Computed values

We ran HSE on K3Na3VBr8 in R-3m and found that its calculated E_g (direct) is 4.10 eV.
When K3PbIn3Br8 in R-3m is calculated with HSE, the calculated E_g (direct) is 3.43 eV, the calculated band gap including spin-orbit coupling is 3.08 eV and the calculated smallest direct gap including spin–orbit coupling (SOC) is 3.18 eV.
We ran HSE on Cs3Mn2Br2Cl5 in I4/mmm and found that its calculated E_g (direct) is 5.34 eV.
When C4S6 in P21/c is calculated with HSE, the calculated E_g (direct) is 2.36 eV and the calculated band gap including spin-orbit coupling is 2.33 eV.